Simulation summary

r²SCAN+rVV10 gives the reaction I* + H* → HI(g) (recombinative desorption) at the two atoms of one dimer (Si-I and Si-H) on otherwise adsorbate-free Si(001)-(2×1) (cell cross-section 2.36 nm² parallel to the surface) a zero-point correction to the reaction energy (to the separated products) of -0.10 eV.
DFT (r2SCAN) predicts that tetragonal (P42/nmc) HfO2 with Al on 6.25% of the cation sites and compensating vacancies on 1.56% of the O sites (clamped to the polar phase's (111) plane at -2% biaxial strain, in its own lowest orientation, one quasi-random Hf30Al2O63 cell) (remark: the same calculation in r2SCAN+rVV10 missed its lab check; the tetragonal cell is distorted, and is tetragonal only on average) has a mean static permittivity (at fixed strain) of 25.8, a static permittivity normal to the film (at fixed strain, with its fourfold axis at about 55° to the film's normal) of 27.6, a lowest principal static permittivity (at fixed strain) of 19.2, a middle principal static permittivity (at fixed strain) of 26.2 and a highest principal static permittivity (at fixed strain) of 31.9.
HSE06+rVV10 on r²SCAN+rVV10 geometries predicts that one Pt atom on free-standing pristine monolayer 1T-PtSe2 (remark: the same calculation in r2SCAN+rVV10 missed its lab check) has an energy relative to the free atom (at the transition state for passing through) of -1.50 eV.
HSE06 on r²SCAN geometries gives an O atom (bonded to 1 Ga and 2 Zn; 2.72 Å from the defect) at an O vacancy (charge +2; the missing O was bonded to 1 Ga and 2 Zn; nearest metals Zn at 2.0 Å, Ga at 2.0 Å, Zn at 2.5 Å, Zn at 3.2 Å and Ga at 3.2 Å) in amorphous ternary oxide containing gallium and zinc in a mole ratio of 1 to 5 (remark: such values missed their lab check; a learned potential made the glass) a quadrupole coupling C_Q of ¹⁷O of 4.53 MHz.
HSE06 ΔSCF on r²SCAN+rVV10 geometries predicts that an N atom (in C8H26N4Zr; bonded to H, 2 C and Zr) of reacted Zr(NMe2)4 (turned into C8H26N4Zr (with H2 from the slab, on O)) on (101) surface of α-cristobalite SiO₂ with a single-silanol density of 4.9 nm⁻² (0.61 nm⁻² coverage) (remark: not checked against measurements; other products may be lower) has a core-level N 1s binding-energy shift (relative to N bonded to 2 C and Zr in gaseous Zr(NMe2)4) of 2.92 eV.
detailed balance with unit sticking on rev-vdW-DF2 predicts that SiI₂* on NiSi(010) (Ni/Si termination, cell with b < a < c) (remark: this method missed its lab check on binding energies) has a log10 of the desorption rate constant in s⁻¹ (200 °C) of -14.8, a log10 of the desorption rate constant in s⁻¹ (300 °C) of -9.3 and a log10 of the desorption rate constant in s⁻¹ (400 °C) of -5.4.
PBEsol (partly with r²SCAN force constants) + T-matrix and Boltzmann transport predicts that Pt_Ge in zinc-blende GeSi (ordered model, charge q = 0, n_def = 1×10²⁰ cm⁻³) (remark: the same calculation in r2SCAN missed its lab check; rough, as its electronic state depends on the k-points; the real, disordered material conducts heat much less well; rough, as an atom is too loosely held to be harmonic; the force constants are rough) has a mean phonon-defect scattering rate from the mass change alone (0.5 THz) of 0.037 ns⁻¹, a mean phonon-defect scattering rate from the mass change alone (1 THz) of 0.84 ns⁻¹, a mean phonon-defect scattering rate from the mass change alone (1.5 THz) of 10 ns⁻¹, a mean phonon-defect scattering rate from the mass change alone (2 THz) of 140 ns⁻¹, a mean phonon-defect scattering rate from the mass change alone (3 THz) of 32 ns⁻¹ and a mean phonon-defect scattering rate from the mass change alone (4 THz) of 33 ns⁻¹.
r²SCAN+rVV10 gives the band of the bend of OH bonded to two Al (the highest in wavenumber of 4 such; one mode per cell) at the reacting site after the step O-H* + MoOCl4 → O-MoOCl3* + HCl on surface-hydroxylated α-Al₂O₃(0001) with bridge-bonded OH at an areal density of 15.3 nm⁻² (cell covering 1.4 square nanometres) (remark: such values missed their lab check in r2SCAN+rVV10; the product may have lower forms) a harmonic wavenumber of 987 cm-1 and a harmonic wavenumber with D in place of H of 746 cm-1.